First-principles data

Mg3ZnSe4 (P4/mmm) by AM05 -> ΔEf -1.0 eV atom⁻¹
wurtzite CdO (P63mc) by rev-vdW-DF2 -> lowest ω_opt(Γ) (< 0 if imaginary) 44.90 cm^-1
BiGaSeO₆ (P312) by PET-OMat-S (machine-learned potential) -> atomic volume 12 Å³/atom
Na₂TaBiO₆ (R3) by HSE06 -> calculated minimum direct energy gap 3.075 eV
Pb₃ZnSe₄ (P4/mmm) by PBEsol -> atomic volume 26 Å³/atom
Hg2Mg2STe2Se (Amm2) by PBEsol -> ΔEf -0.6 eV atom⁻¹
TaPt₂SSe₅ (P3m1) by HSE06+D3(BJ) -> atomic volume 20 Å³/atom
Mn3Rh (Pm-3m) by MACE-MPA-0 (machine-learned potential) -> atomic volume 13 Å³/atom
V3CN2 (Amm2) by r2SCAN -> electrical resistivity at 300 K 26 micro-ohm cm
Sn₃SiGe₄ (Pmm2), under 1.5 GPa by PBEsol -> lowest ω_opt(Γ) (< 0 if imaginary) 33.42 cm^-1
Ba₂MgF₆ (I4/mmm), (001) in-plane biaxial strain of -0.75% by B1WC -> calculated minimum direct energy gap 8.591 eV
MnTiNbAu (Cmm2) by HSE06 -> atomic volume 17 Å³/atom
LuGeBi (Cmcm) by PBEsol -> ρ_calc 10.65 g/cc, mean nearest-neighbour distance 2.919 Å, a 4.403 Å, b 15.66 Å, c lattice constant 4.128 Å, average nearest-neighbor distance at the 12-coordinate Lu site 3.230 Å
In₂SrF₄ (I4/mmm) by r2SCAN+rVV10 -> bulk modulus B 35 GPa
TaNb₄CN₄ (P3m1) by HSE06 -> calculated band gap 0.0 eV
Nb3Ru4Al (Cmmm) by SOGGA -> ΔEf -0.4 eV atom⁻¹
NbAsP (P4/nmm) by PBEsol+DMFT -> largest persistent d-electron local moment in the paramagnet 0.081 μB, maximum short-time (τ = 0) d-shell moment 1.702 μB, effective mass enhancement 1.049
InAl₃P₂Sb₂ (R3m), (0001) in-plane biaxial strain of +0.5% by PET-OMat-S (machine-learned potential) -> energy relative to the unstrained structure 0.527 meV per atom, average in-plane stress (tensile positive) 0.614 GPa
beta-PdCu, (111) in-plane biaxial strain of -0.5% by PBEsol -> N(E) within ~0.2 eV of EF 0.984 states/eV per atom, ⟨vF⟩ 3.121 10⁵ m/s, energy relative to the unstrained structure 0.736 meV per atom, average in-plane stress (tensile positive) -1.833 GPa
TaRhPtZn (I4̄m2) by PBEsol -> stiffness matrix element C13 195.9 GPa, stiffness matrix element C33 389.8 GPa, stiffness matrix element C44 98.10 GPa, Poisson's ratio (Hill) 0.345
Zr₄MgSn (I422) by LDA (remark: doubtful: it includes the strain energy of another functional's geometry) -> ΔEf -0.1 eV atom⁻¹
KScTi₂O₆ (Imm2) by revTPSS (remark: doubtful: it includes the strain energy of another functional's geometry) -> ΔEf -2.9 eV atom⁻¹
CuIr₃ (Cmmm) by PBEsol (remark: without LO-TO splitting) -> maximum zone-center phonon frequency (no LO-TO splitting) 220 cm^-1
Mg₂BeHgZn₂TeS₅ (P1) by r2SCAN -> atomic volume 22 Å³/atom
Cs2KMoBrF5 (I4mm), -1.5% biaxial strain in the (001) plane by PBEsol -> atomic volume 23 Å³/atom
Rh2PtIn (P4/mmm) by r2SCAN -> electrical resistivity at 300 K 11 micro-ohm cm
Sn₃Ge₂SiN₈ (R3m) by r2SCAN (remark: doubtful: two programs disagree under PBEsol) -> ΔEf 0.0 eV atom⁻¹
AgBiOTe (P4/nmm), +1.5% shear strain between [001] and [110] by SevenNet-l3i5 (machine-learned potential) -> lowest ω_opt(Γ) (< 0 if imaginary) 20.50 cm^-1
Sc₃InN₄ (Pmmm), +2.4% (010) biaxial strain, out-of-plane dimension fixed by r2SCAN (remark: without LO-TO splitting) -> maximum zone-center phonon frequency (no LO-TO splitting) 560 cm^-1
Zr₂AgZn₆ (P6/mmm) by SCAN -> calculated band gap 0.0 eV
lanthanum scandate (LaScO₃) (Imma) by MACE-MPA-0 (machine-learned potential) -> lowest ω_opt(Γ) (< 0 if imaginary) 58.47 cm^-1
MoSeTe (Pm) by vdW-DF3-opt1 -> ΔEf -0.4 eV atom⁻¹